DFT results

When the gas-phase dissociative ionization e⁻ + MeNH2 → CH3 + NH2⁺ + 2 e⁻ (parent molecule: methylamine) is calculated with CCSD(T)//ωB97X-D3(BJ), the thermodynamic energy threshold E_thr at 0 K is 14.65 eV.

We ran ωB97M-V//ωB97X-D3(BJ) on the gas-phase dissociative ionization e⁻ + C6F12O → CF3CF2C(O)C(CF3)2⁺ (rearranged) + F + 2 e⁻ (parent molecule: perfluoro(2-methyl-3-pentanone)) and found that its thermodynamic energy threshold E_thr at 0 K is 12.47 eV.

When the gas-phase dissociative ionization e⁻ + Sn(NEtMe) → Sn⁺ + NEtMe + 2 e⁻ is calculated with PBE0-D3(BJ)//ωB97X-D3(BJ) (remark: not checked against measurements), the thermodynamic energy threshold E_thr at 0 K is 9.57 eV.

When the gas-phase ion-pair process e⁻ + NiO(OH) → NiO⁺ + OH⁻ + e⁻ is calculated with CCSD(T)//ωB97X-D3(BJ) (remark: not checked against measurements), the thermodynamic energy threshold E_thr at 0 K is 10.71 eV.

When the gas-phase dissociative ionization e⁻ + Mo(allyl)3 → Mo(allyl)2 + allyl⁺ + 2 e⁻ is calculated with ωB97M-V//ωB97X-D3(BJ) (remark: not checked against measurements; a ground state's spin is unsure), the thermodynamic energy threshold E_thr at 0 K is 10.70 eV.

When the reaction ZnH(SH)(g) + e⁻ → ZnH⁺(g) + SH(g) + 2e⁻ is calculated with CCSD(T)//ωB97X-D3(BJ) (remark: not checked against measurements), the thermodynamic energy threshold E_thr at 0 K is 11.56 eV.

We ran r2SCAN-D4//ωB97X-D3(BJ) on dissociative electron capture by gaseous SnCl2 to give SnCl + Cl⁻ (remark: not checked against measurements) and found that its thermodynamic energy threshold E_thr at 0 K is 0.40 eV.

When the gas-phase dissociative ionization e⁻ + Co(CO)2(NO)(CNMe) → Co(CO)2(CNMe)⁺ + NO + 2 e⁻ (CNMe: methyl isocyanide) is calculated with PBE0-D3(BJ)//ωB97X-D3(BJ) (remark: not checked against measurements), the thermodynamic energy threshold E_thr at 0 K is 8.01 eV.

We ran ωB97M-V//ωB97X-D3(BJ) on the gas-phase dissociative electron attachment e⁻ + GeMe2(OH)2 → GeMe(OH)2 + CH3⁻ (remark: not checked against measurements) and found that its thermodynamic energy threshold E_thr at 0 K is 3.36 eV.

When the dissociative attachment process e + RuO2F → O + RuOF⁻ in the gas phase is calculated with ωB97M-V//ωB97X-D3(BJ) (remark: not checked against measurements; unsure, as CCSD(T) disagrees; a ground state's spin is unsure), the thermodynamic energy threshold E_thr at 0 K is 2.36 eV.

We ran PBE0-D3(BJ)//ωB97X-D3(BJ) on the gas-phase dissociative ionization e⁻ + SnH(OMe)3 → SnH(OMe)2 + OCH3⁺ (rearranged) + 2 e⁻ (remark: not checked against measurements) and found that its thermodynamic energy threshold E_thr at 0 K is 10.39 eV.

When dissociative electron capture by gaseous InO2 to give InO + O⁻ is calculated with PBE0-D3(BJ)//ωB97X-D3(BJ) (remark: not checked against measurements), the thermodynamic energy threshold E_thr at 0 K is 0.95 eV.

We ran r2SCAN-D4//ωB97X-D3(BJ) on the gas-phase ion-pair formation e⁻ + Pt(CO)2(CNMe) → Pt(CO)(CNMe)⁻ + CO⁺ + e⁻ (CNMe: methyl isocyanide) (remark: not checked against measurements) and found that its thermodynamic energy threshold E_thr at 0 K is 14.10 eV.

We ran B2GP-PLYP-D3(BJ)//ωB97X-D3(BJ) on the gas-phase dissociative electron attachment e⁻ + TiCl2(NEtMe) → TiCl(NEtMe) + Cl⁻ (remark: not checked against measurements) and found that its thermodynamic energy threshold E_thr at 0 K is 1.42 eV.

We ran PBE0-D3(BJ)//ωB97X-D3(BJ) on the gas-phase dissociative ionization e⁻ + HfCl4(NCMe) → HfCl3(NCMe) + Cl⁺ + 2 e⁻ (NCMe: acetonitrile) (remark: not checked against measurements) and found that its thermodynamic energy threshold E_thr at 0 K is 17.47 eV.

When the gas-phase dissociative ionization e⁻ + ScCp → Sc⁺ + Cp + 2 e⁻ is calculated with ωB97M-V//ωB97X-D3(BJ) (remark: not checked against measurements), the thermodynamic energy threshold E_thr at 0 K is 9.89 eV.

When the gas-phase ion-pair formation e⁻ + SiH3(StBu) → SiH3⁻ + StBu⁺ (rearranged) + e⁻ is calculated with ωB97M-V//ωB97X-D3(BJ) (remark: not checked against measurements), the thermodynamic energy threshold E_thr at 0 K is 8.51 eV.

When the gas-phase dissociative electron attachment e⁻ + SiEtCl3 → SiEtCl2⁻ + Cl is calculated with r2SCAN-D4//ωB97X-D3(BJ) (remark: not checked against measurements), the thermodynamic energy threshold E_thr at 0 K is 2.70 eV.

When the gas-phase dissociative ionization e⁻ + GeH2Cl → GeHCl + H⁺ + 2 e⁻ is calculated with CCSD(T)//ωB97X-D3(BJ) (remark: not checked against measurements), the thermodynamic energy threshold E_thr at 0 K is 15.51 eV.

When the gas-phase ion-pair process e⁻ + BCl2(OSiH3) → BCl2⁺ + SiH3O⁻ + e⁻ is calculated with PBE0-D3(BJ)//ωB97X-D3(BJ) (remark: not checked against measurements), the thermodynamic energy threshold E_thr at 0 K is 10.58 eV.

When the gas-phase electron-impact dissociative ionization SiCl3(NH3) + e⁻ → Cl⁺ + SiCl2(NH3) + 2e⁻ is calculated with B2GP-PLYP-D3(BJ)//ωB97X-D3(BJ) (remark: not checked against measurements), the thermodynamic energy threshold E_thr at 0 K is 15.15 eV.

When the gas-phase dissociative electron attachment e⁻ + MoO2Cl2(py) → MoOCl2(py)⁻ + O (py: pyridine) is calculated with ωB97M-V//ωB97X-D3(BJ) (remark: not checked against measurements; spin-contaminated), the thermodynamic energy threshold E_thr at 0 K is 3.71 eV.

When the gas-phase electron-impact dissociative ionization BCl2(PH3) + e⁻ → Cl⁺ + BCl(PH3) + 2e⁻ is calculated with B2GP-PLYP-D3(BJ)//ωB97X-D3(BJ) (remark: not checked against measurements; a ground state's spin is unsure; a ligand is only loosely held, with no true bond), the thermodynamic energy threshold E_thr at 0 K is 17.24 eV.

When the reaction MoO2(NH2)(g) + e⁻ → MoO2⁺(g) + NH2(g) + 2e⁻ is calculated with r2SCAN-D4//ωB97X-D3(BJ) (remark: not checked against measurements), the thermodynamic energy threshold E_thr at 0 K is 12.77 eV.